Calculated properties

Within DFT-r2SCAN, Zn3Mg4O7 in R-3m (at p = 2 GPa) is found to have an electron band mass of 0.36 m_e.